DFT results

[dielectric-dependent PBE0] amorphous AlErO3 on monolayer MoTe2 (remark: a learned potential made the glass; this method failed its lab check; 4f levels left out): calculated Eg,ins = 6.383 eV
[dielectric-dependent PBE0] amorphous MgO on 3C-SiC (remark: a learned potential made the glass; this method failed its lab check): calculated Eg,ins = 5.660 eV
[dielectric-dependent PBE0] amorphous B₀.₇Al₀.₃O₁.₅/1L-WS₂ insulator-semiconductor interface (remark: a learned potential made the glass; this method failed its lab check): calculated Eg,ins = 9.244 eV
[dielectric-dependent PBE0] amorphous Er₀.₇Al₀.₃O₀.₉₁N₀.₃₉/1L-WSe₂ insulator-semiconductor interface (remark: a learned potential made the glass; this method failed its lab check; 4f levels left out): calculated Eg,ins = 4.046 eV
[dielectric-dependent PBE0] amorphous Mg₂Y₂O₅/1L-WSe₂ insulator-semiconductor interface (remark: a learned potential made the glass; this method failed its lab check): calculated Eg,ins = 5.669 eV
[dielectric-dependent PBE0] amorphous Si0.8Al0.2O1.9 on GaN (remark: a learned potential made the glass): calculated Eg,ins = 8.977 eV
[dielectric-dependent PBE0] amorphous Si₀.₇Ga₀.₃O₁.₈₅/SiGe insulator-semiconductor interface (remark: a learned potential made the glass; this method failed its lab check): calculated Eg,ins = 8.058 eV
[dielectric-dependent PBE0] amorphous Hf₀.₆B₀.₄O₁.₈/GaN insulator-semiconductor interface (remark: a learned potential made the glass): calculated Eg,ins = 7.011 eV
[dielectric-dependent PBE0] amorphous ZrₓSi₁₋ₓO₂ (x = 0.7)/4H-SiC insulator-semiconductor interface (remark: a learned potential made the glass): calculated Eg,ins = 6.224 eV
[dielectric-dependent PBE0] amorphous Si₀.₇Zr₀.₃O₁.₄₅N₀.₃₆/1L-WSe₂ insulator-semiconductor interface (remark: a learned potential made the glass; this method failed its lab check): calculated Eg,ins = 6.489 eV
[dielectric-dependent PBE0] amorphous Er₀.₈Ti₀.₂O₀.₉₇N₀.₄₂/Ge insulator-semiconductor interface (remark: a learned potential made the glass; this method failed its lab check; 4f levels left out): calculated Eg,ins = 4.176 eV
[dielectric-dependent PBE0] amorphous SiSnO₄/4H-SiC insulator-semiconductor interface (remark: a learned potential made the glass): calculated Eg,ins = 5.559 eV
[dielectric-dependent PBE0] amorphous Al0.9Y0.1O1.5 on GaN (remark: a learned potential made the glass): calculated Eg,ins = 7.050 eV
[dielectric-dependent PBE0] amorphous NdO₀.₉₁N₀.₃₉/4H-SiC insulator-semiconductor interface (remark: a learned potential made the glass; 4f levels left out): calculated Eg,ins = 2.816 eV
[dielectric-dependent PBE0] amorphous Al0.6Hf0.4O1.24N0.31 on GaN (remark: a learned potential made the glass): calculated Eg,ins = 5.506 eV
[dielectric-dependent PBE0] amorphous Ca₀.₉Hf₀.₁O₁.₁/4H-SiC insulator-semiconductor interface (remark: a learned potential made the glass): calculated Eg,ins = 4.915 eV